[revTPSS] Al2 B1 N4 Sc1 in P3m1, lattice parameters set to GaAl2BN4 values: reciprocal of the direction-averaged inverse hole effective mass = 0.862 m0
[PBE] Pd-Au-Cu-Sn compound PdAu4Cu3Sn4 in C2/m: electronic density of states near the Fermi level (within about 0.4 eV) = 0.350 states/eV per atom
[PBEsol] ordered Cd0.5Zn0.5S0.75Se0.25 in P3m1: reciprocal of the direction-averaged inverse hole effective mass = 0.309 m0
[PBEsol] Sn4S3Se in Cmmm, +0.75% biaxial strain in the (001) plane: cell volume per atom = 24.5 Å³ per atom
[rev-vdW-DF2] platinum rhenium selenide PtReSe4 in P3m1, pressurized to 1.5 GPa: cell volume per atom = 20.9 Å³ per atom
[SCAN] C5 Pb1 Si5 Sn1 in Cm (remark: doubtful): electronic density of states near the Fermi level (within about 0.4 eV) = 0.213 states/eV per atom
[PBE] MgHfSi2O7 in C2: conduction-band effective mass = 0.62 m0
[PBEsol] Au-Pd-Sn compound Au5PdSn6 in P-3m1: electronic density of states near the Fermi level (within about 0.4 eV) = 0.367 states/eV per atom
[WC] lanthanum iron aluminum oxide La2FeAlO6 in P4/mmm (remark: doubtful: it includes the strain energy of another functional's geometry): E_form = -2.89 eV/atom
[PBE+D3(BJ)] Mo3ReS8 in Imm2, +1% biaxial strain in the (001) plane: a-axis lattice constant = 3.165 Å, length of lattice vector b = 24.34 Å, unit-cell parameter c = 5.437 Å, density = 5.793 g/cm^3, average nearest-neighbor distance = 2.393 Å, smallest first-neighbour distance of rhenium = 2.370 Å
[PBE] ordered MgS0.25Se0.25Te0.5 in P4/mmm: a-axis lattice constant = 4.038 Å, unit-cell parameter c = 11.39 Å, density = 4.141 g/cm^3, average nearest-neighbor distance = 2.770 Å
[SevenNet-l3i5+D3(BJ) (machine-learned potential)] ordered Mg0.5Cd0.5GeO3 in R3: compression modulus = 162 GPa
[HSE06@PBE] Pb2MgBr6 in P-3m1, on the lattice of Ba2MgBr6: computed min. direct gap = 3.906 eV
[PBE] O5 S1 Zr1 in Pnma: conduction-band effective mass = 1.02 m0
[MACE-MPA-0 (machine-learned potential)] BaTeO4 (barium tellurate) in F-43m: E_form = -1.53 eV/atom
[HSE06+D3(BJ)] potassium copper oxide KCuO in I4/mmm: computed min. direct gap = 3.001 eV